Computed values

We ran r2SCAN+D4 on the (001) face of Ag₈C₃₁N₂₄S in #1 and found that its surface energy is 0.1 J/m². When the (001) face of HfCu₂ in #139 is calculated with r²SCAN, the surface energy is 2.1 J/m². We ran r²SCAN on the (101̄1) face of Cd(NH₃)F₂ in #160 (remark: perhaps lowered by a distortion) and found that its surface energy is 0.3 J/m². When the (001) face of AgCdVO₄ in #62 is calculated with r²SCAN, the surface energy is 0.7 J/m². When the (211) face of PdPtIn₂ in #225 is calculated with r2SCAN+rVV10, the surface energy is 1.3 J/m². When the (010) face of W₃FeB₃ in #63 is calculated with r²SCAN, the surface energy is 3.4 J/m². We ran r²SCAN on the (110) face of Al₃BN₄ in #121 and found that its surface energy is 2.1 J/m². We ran r²SCAN on the (201) surface of KHf2S4 in Pnma and found that its surface energy is 0.6 J/m². When the (213) face of Na₂Zr₇N₁₀ in #11 is calculated with r²SCAN, the surface energy is 1.2 J/m². We ran r²SCAN on the (001) surface of Ba12Sr4Ca7GeMo8O48 in Cm (remark: perhaps lowered by a distortion) and found that its surface energy is 0.8 J/m². We ran r²SCAN on the (111) face of Rb₂CdSnS₄ in #15 and found that its surface energy is 0.2 J/m². When the (101̄1) face of MgBeC in #194 is calculated with r²SCAN, the surface energy is 1.6 J/m². We ran r²SCAN on the (001) face of Sc₂Zr₂N₃ in #12 and found that its surface energy is 2.1 J/m². When the (211) face of Ca₃AlO in #221 is calculated with r²SCAN, the surface energy is 0.9 J/m². We ran r²SCAN on the (112̄0) face of ordered Mg₀.₂Zn₀.₈S in #156 and found that its surface energy is 0.5 J/m². When the (010) face of Be₈Ge₈BiP₁₅ in #1 is calculated with r²SCAN, the surface energy is 1.0 J/m².